formula, system, method, "intrinsic activation energy of the surface step, from the adsorbed reactant [eV]"
CH3NC(CH3)(O)NCH3* → Me-amd* + O* on the Ru(0001) surface, "Me-amd: N,N'-dimethylacetamidinate", RPBE//rev-vdW-DF2, 0.38
elementary step Mo(C2H5)F* + * → MoF* + C2H5* on Mo(110), -, RPBE//rev-vdW-DF2, 0.59